First-principles data

monoclinic HfO2 (P21/c), Sn on Hf's site next to Y on Hf's site, charge +1, spin 1, about C1 symmetry, nucleus: Hf with 7 O at 2.01 to 2.34 Å, 3.8 Å from the atom with the most spin; HSE06 hybrid DFT (remark: the isotropic part lacks core polarization); hafnium-177 hyperfine interaction tensor eigenvalue closest to zero: -11.9 MHz; principal component of A(¹⁷⁷Hf) with the second-largest magnitude: -13.2 MHz; principal component of A(¹⁷⁷Hf) with the largest absolute value: -13.7 MHz
the reaction Mo((CH3)3CN)2(N(CH3)2)2* → Mo((CH3)3CN)2(N(CH3)2)* + N(CH3)2* on Mo(321) precovered with 3.0 N(CH3)2 per nm², 1.67 nm² cell; harmonic transition-state theory on optB88-vdW//rev-vdW-DF2 (remark: the same calculation in rev-vdW-DF2 missed its lab check on clean surfaces' barriers; the program warned about an electronic state; an adsorbed state may be short-lived; may be too fast, as any rise to the separated fragments isn't counted); log10 k_fwd (s⁻¹) at 200 °C: -6.0; log10 k_fwd (s⁻¹) at 300 °C: -3.9; log10 k_fwd (s⁻¹) at 400 °C: -2.5
Sb on Se's site in free-standing monolayer GaSe; rev-vdW-DF2; q at EF = E_VBM + Eg/2: -1 e
the reaction 6 W(s) + (CH3)2NNH2(g) → 2 W2N(s) + 2 WC(s) + 4 H2(g); optB88-vdW//rev-vdW-DF2 (remark: not checked against measurements); reaction energy without zero-point or thermal corrections: -2.28 eV; ΔG_rxn (200 °C, each gas at 1 bar): -4.64 eV; ΔG_rxn (300 °C, each gas at 1 bar): -4.94 eV; ΔG_rxn (400 °C, each gas at 1 bar): -5.25 eV
Ga vacancy decorated with 3 H atoms near the Al2O3/GaN(0001) interface, in the GaN, 3.4 Å away from interface 1 with Al2O3, gallium face (0001); r2SCAN meta-GGA (remark: one site in one model; this method missed its lab check); N–H separation at charge state 0: 1.021 Å; harmonic N–H stretching wavenumber in charge state 0: 3390 cm-1; fundamental N-H stretch frequency (anharmonic), charge state 0: 3213 cm-1; N-D stretch frequency in the harmonic approximation, charge state 0: 2477 cm-1; anharmonic N-D stretch wavenumber at charge state 0: 2382 cm-1
Ti (P63/mmc), free-standing 3.01 nm thick (0001) film, 13 atomic layers, 300 K, current along [1-100]; RPBE on rescaled r2SCAN geometries (remark: not checked against measurements; functionals differ widely on its moments); Sharvin conductance per unit width with EF shifted by -0.2 eV: 22.1 G₀/nm; Sharvin conductance per unit width with EF shifted by -0.1 eV: 21.5 G₀/nm; Sharvin conductance per unit width with EF shifted by +0.1 eV: 29.0 G₀/nm; Sharvin conductance per unit width with EF shifted by +0.2 eV: 38.3 G₀/nm
Si4O5N2/Si(001), N atom (bonded to 3 Si at 1.70 to 1.72 Å; 4.7 Å from the defect's centre; 3.7 Å into the amorphous Si4O5N2 from the other interface) at interstitial H (charge -1; 4.2 Å into the amorphous Si4O5N2 from the interface) in a stack; PBEsol ΔSCF on HSE06 geometries (remark: atoms' shifts narrowly missed their lab check; one small model of the interface); N 1s binding energy shift with respect to the same atom without the defect: -0.32 eV; N 1s initial-state shift referenced to the same atom without the defect: -0.30 eV; final-state relaxation contribution to the N 1s BE shift vs. the same atom with no defect: -0.02 eV
In-Ga-Zn oxide (amorphous, 4:2:3 metal atomic ratio), O atom (bonded to 3 In and 1 Zn; 3.66 Å from the defect) at an O vacancy holding one H (charge -1; as H on metal; the missing O was bonded to 2 In and 1 Ga; nearest metals In at 1.8 Å, In at 1.8 Å, Ga at 2.1 Å, In at 3.1 Å and Ga at 3.2 Å); r2SCAN meta-GGA (remark: such values missed their lab check; a learned potential made the glass; it may ionize in a larger cell; metals trap two of the electrons, and in HSE06 such forms are almost never as stable as charge +1; the sign means little, as η is near 1); ¹⁷O quadrupolar coupling constant C_Q: -3.07 MHz; asymmetry parameter η of the electric field gradient tensor: 0.96
ZnInGaO4 (R3m), Er on Ga's site; HSE06 hybrid DFT (remark: this charge state isn't settled); d_min(Er–O), q = +2: 2.09 Å; Er displacement from the ideal lattice site, charge state +2: 0.18 Å
triclinic ordered GeSe0.25S0.75 (P-1), substitutional Y on the Ge site (YGe), ordered alloy, 3-fold S-coordinated 2i site, mean neighbor distance 2.44 Å, growth limit where the defect forms most readily, μ − μ(element) = -5.18 eV for Y and 0 eV for Ge; r2SCAN+rVV10 with HSE06 band edges + a hydrogenic model with r2SCAN's band mass (remark: not converged with the cell's size; not checked against measurements); formation energy in the 0 charge state with the Fermi level at the valence band maximum: 1.99 eV
h-BN (P63/mmc), Mg on B's site next to N on B's site, at the measured lattice, charge +2, spin 1/2, about C1 symmetry, nucleus: N with 3 N at 1.27 to 1.36 Å, part of the defect, 4.04 Å from the atom with the most spin; HSE06 hybrid DFT; nitrogen-14 hyperfine interaction tensor eigenvalue closest to zero: -0.11 MHz; nitrogen-14 hyperfine interaction tensor eigenvalue with the middle absolute value: 0.20 MHz; largest-magnitude principal value of the ¹⁴N hyperfine tensor: -1.20 MHz; core-polarization correction to the ¹⁴N Fermi-contact hyperfine coupling: 0.28 MHz
P21/c monoclinic phase of Hf0.25Zr0.75O2 with Ca dopants at 6.25% of cation sites and charge-neutralizing O vacancies at 3.12% of sites, no applied stress, one SQS realization with cell contents Zr23Hf7Ca2O62; DFT-LDA; tr(ε^S)/3 (static, relative): 18.4; minimum principal static dielectric constant (clamped, constant strain): 15.3; median principal value of the static relative permittivity tensor, constant strain: 19.3; largest principal static dielectric constant at fixed strain: 20.6
single Ag adatom on β-Si3N4(10-10) with 4.5 NH2 and 4.5 NH per nm², no chemical reaction with the support; HSE06+D3(BJ)//r2SCAN+rVV10 (remark: the same calculation in r2SCAN+rVV10 missed its lab check); binding energy relative to the free atom (positive = bound): 0.60 eV
In-Ga-Zn oxide (amorphous, 2:1:3 metal atomic ratio), O atom (neighbours Zn at 1.94 Å (which has 4 O), In at 2.14 Å (5 O), In at 2.18 Å (6 O), In at 2.32 Å (4 O); 3.45 Å from the defect) at an O vacancy holding one H (charge -1; as H on metal; the missing O was bonded to 2 In and 2 Zn; nearest metals Zn at 1.5 Å, In at 1.7 Å, Zn at 2.1 Å, In at 2.5 Å and In at 3.5 Å); r2SCAN meta-GGA (remark: not checked against measurements; a learned potential made the glass; it may ionize in a larger cell; metals trap two of the electrons, and in HSE06 such forms are almost never as stable as charge +1; without the cell's charged background, about 0.2 eV higher per unit of positive charge; with the core hole its sign may differ); O 1s XPS binding energy shift (initial-state approximation) referenced to the mean of all O sites in the defect-free film: 0.21 eV; initial-state O 1s core-level binding energy shift relative to the same atom in the defect-free structure: -0.56 eV
interstitial O near the interface of HfO2 on GaN(0001), 5.4 Å into the GaN from interface 2, the N face, (000-1), of GaN against HfO2, bonded to 4 Ga at charge +2, bonded to 2 Ga + 1 N at charge 0; HSE06 hybrid DFT (remark: one site in one model; a metastable level; includes a wider rearrangement of the stack; the defect moves or rebonds away from this site; this method missed its lab check); trap energy ET − Ev in GaN band-edge reference, vertical transition +2 → +1: 2.38 eV; Franck-Condon relaxation energy in charge state +1 after the vertical transition from +2: 0.87 eV; trap energy ET − Ev in GaN band-edge reference, vertical transition +1 → +2: 0.66 eV; Franck-Condon relaxation energy in charge state +2 after the vertical transition from +1: 0.85 eV; total mass-weighted displacement, +2/+1: 2.4 amu^½ Å
adsorbed ClF3 on θ-phase TaN(0001) with every next-layer N site taken by NH, coverage 1.12 per nm², reacted: split into F2Cl (unbound) and HF (with H from the surface, unbound), 1 Cl-F bond opened; rev-vdW-DF2 (remark: not checked against measurements; an idealized termination); reactive chemisorption energy, gas-phase reference (negative = exothermic): -4.11 eV
m-zirconium dioxide, substitutional Pd on the Zr site (PdZr), charge +1, spin 1/2, about C1 symmetry, nucleus: Zr with 7 O at 2.05 to 2.36 Å, 2.36 Å from the atom with the most spin; DD-PBE0 on HSE06 geometries (remark: hardly checked against measurements for such a metal; a lower, rearranged state exists; the isotropic part lacks core polarization); ⁹¹Zr dipolar hyperfine term T (A∥ = a_iso + 2T): 0.37 MHz
rhombohedral LAO, pair made of an Al-site vacancy and substitutional Si on the Al site (VAl–SiAl), q = -2; r2SCAN meta-GGA (remark: such values missed their lab check); initial-state ΔBE(O 1s) vs. defect-free crystal (single atom at r = 0.3 Å from defect center): -0.39 eV; initial-state O 1s BE shift vs. the perfect crystal (avg. of 2 atoms, 2.6 Å from defect center): 0.15 eV; initial-state O 1s core-level binding energy shift relative to the pristine crystal, averaged over 2 atoms at 2.7 Å from the defect center (lower value of 2 inequivalent site types at that distance): -0.90 eV; initial-state O 1s core-level binding energy shift relative to the pristine crystal, averaged over 2 atoms at 2.7 Å from the defect center (higher value of 2 inequivalent site types at that distance): 0.17 eV; initial-state O 1s BE shift vs. the perfect crystal (avg. of 2 atoms, 2.9 Å from defect center): -0.89 eV; initial-state ΔBE(O 1s) vs. defect-free crystal (single atom at r = 3.7 Å from defect center): 0.30 eV
cubic Al3Sc (scandium trialuminide) (Pm-3m), randomly placed Nb atoms on Sc sites, defect-to-lattice-site ratio 12.0:100, corresponding to 48% of the scandium positions; DFT (PBEsol); DOS at EF: 0.45 states/(eV atom)
the reaction AlHCl2* → AlHCl* + Cl* on Al-terminated D023-ZrAl3(110); rev-vdW-DF2; Al-Cl bond length in the transition state (breaking bond): 2.94 Å; ν_imag of the transition state (magnitude, slab frozen): 87 cm-1; net charge on the adsorbate at the saddle point (Bader partitioning): -1.39 e; zero-point energy correction to the forward activation energy: -0.01 eV
4H-SiC (P63mc), N on C's site next to a vacancy of Si, on the hexagonal site of C and the quasi-cubic site of Si, net spin 1 μB at charge 0 and 2 μB at charge -1; HISS (remark: may be a broken-symmetry spin state; such barriers missed their lab check, and real ones can be far lower); Marcus activation energy for electron capture by the defect in charge state 0: 1.34 eV; classical hole capture barrier at charge -1 from the configuration coordinate diagram: 1.50 eV; non-radiative hole-capture barrier by Marcus theory, starting from charge state -1: 1.72 eV
deprotonation of [Bi(C6H5O7)(H2O)4] in water to give [Bi(C6H4O7)(H2O)3]⁻, H2O and H⁺, ligand, in any protonation state: citrate; ωB97M-V/SMD//B3LYP-D4 with 12 explicit outer waters (remark: this method missed its lab check; the method's mean absolute error on like measurements is 1.6 log units); −log₁₀ Ka (T = 25 °C): 4.5; standard Gibbs free energy of reaction at 25 °C: 25.7 kJ/mol
MoSi2 (molybdenum disilicide), step along [1-10] on the (110) surface, C11b structure, unreconstructed, one layer high, from the vicinal (3 3 -2) surface with terraces 11.7 Å wide, second lowest-energy edge termination in PBEsol at midway chemical potentials, whose least coordinated atom is Si with 5 neighbours, stoichiometric, mean over the Mo atoms with 8 neighbours within 3.13 Å; DFT (PBEsol); outward displacement from the bulk position normal to the vicinal surface: -0.10 Å; average bond length change relative to bulk: -1.1 %; occupied d-band center relative to the Fermi level: -2.37 eV
clean Al(111), S atom (in F3S, which has no bond to the surface; bonded to 3 F) of reacted SF6 (split into F3S (with no bond to the surface) and 3 × F (on Al)), surface coverage 0.91 nm⁻²; r2SCAN on r2SCAN+rVV10 geometries (remark: other products may be lower); Bader charge on S in the ground state: 1.97 e
Ru(dmbd)(CO)3 adsorbed on Al-terminated RuAl(100) precovered with 6.2 CH3 per nm², 1.61 nm² cell, dmbd: 2,3-dimethylbutadiene; rev-vdW-DF2 (remark: this method missed its lab check on clean surfaces); adsorption energy E_ads (negative = bound): -0.64 eV
α-cristobalite SiO2(101) with 4.9 Si-H per nm², recoil ejection of Si from the surface, kick along the outward normal to the Si atom, which has 4 Si-O bonds to the surface and lies 2.36 Å below the highest atom, 1.63 nm² cell at 0 K, one trajectory after a recoil of 30.41 eV, the departing fragment being the kicked atoms with any ligands that hung on them, less any that have broken away; r2SCAN molecular dynamics; sum of the atomic-sphere magnetic moments of the departing fragment at 3.82 fs: 0.00 Bohr magnetons; sum of the atomic-sphere magnetic moments of the departing fragment at 8.07 fs: 0.18 Bohr magnetons; sum of the atomic-sphere magnetic moments of the departing fragment at 11.82 fs: 0.29 Bohr magnetons; sum of the atomic-sphere magnetic moments of the departing fragment at 16.7 fs: 0.08 Bohr magnetons; sum of the atomic-sphere magnetic moments of the departing fragment at 22.28 fs: 0.02 Bohr magnetons; sum of the atomic-sphere magnetic moments of the departing fragment at 28.88 fs: 0.05 Bohr magnetons
clean W(110), one impact of a neutral 50 eV Ar atom, incidence angle 55° from the surface normal, impact parameters 1.26 and 1.01 Å to two top-layer W atoms, slab at 0 K, depth measured from the topmost host atom, positive inward; r2SCAN molecular dynamics (remark: one trajectory, not a mean); instantaneous projectile kinetic energy (t = 0.8 fs): 50.02 eV; instantaneous projectile kinetic energy (t = 5 fs): 49.99 eV; instantaneous projectile kinetic energy (t = 9.2 fs): 49.95 eV; instantaneous projectile kinetic energy (t = 13.4 fs): 49.83 eV; instantaneous projectile kinetic energy (t = 17.6 fs): 49.47 eV; instantaneous projectile kinetic energy (t = 21.8 fs): 48.69 eV
stibnite Sb2S3 (Pnma), Au on Sb's site, on the 4c site with 6 S neighbours at a mean 2.84 Å, with the pure elements as reservoirs; rev-vdW-DF2 with HSE06 band edges (remark: not checked against measurements); formation energy (EF = Eg/2): 1.31 eV; lowest-formation-energy charge state at midgap: -2 e
cubic Pt (platinum) (Fm-3m), under (110)[1-10] shear, all other stress components relaxed; RPBE (remark: the same calculation in r2SCAN missed its lab check; sensitive to the electronic smearing; in r2SCAN an instability sets in before the peak); ideal shear strength (ISS) taken as the first peak in true stress: 3.69 GPa
reaction of one CoH(PF3)4, 2 SiCl4 and 7/2 H2, all in the gas phase, to give one solid CoSi2 plus 4 gaseous PF3 and 8 gaseous HCl; r2SCAN+rVV10//rev-vdW-DF2 (remark: this method missed its lab check, putting depositions too far uphill); reaction energy without zero-point or thermal corrections: 7.87 eV; ΔG_rxn (200 °C, each gas at 1 bar): 3.38 eV; ΔG_rxn (300 °C, each gas at 1 bar): 2.51 eV; ΔG_rxn (400 °C, each gas at 1 bar): 1.64 eV
gaseous Mg(OAc)2, name: bis(acetato)magnesium; binary-encounter-Bethe (BEB) theory on G0W0 levels//ωB97X-D3(BJ) (remark: this method missed its lab check); total electron-impact ionization cross section at the peak: 17.4 Å²
supported Mn_4 cluster on a single layer of MoTe2, most favorable adsorption geometry found, cluster unreacted with the surface; HSE06+D3(BJ)//r2SCAN+rVV10 (remark: the same calculation in r2SCAN+rVV10 missed its lab check; an atom lies within the surface; includes the cost of raising sunken adatoms to the surface; rests on an intact structure that is metastable against reacting with the surface); energy gain per atom on clustering of isolated adatoms (positive if clustering is favourable): -0.32 eV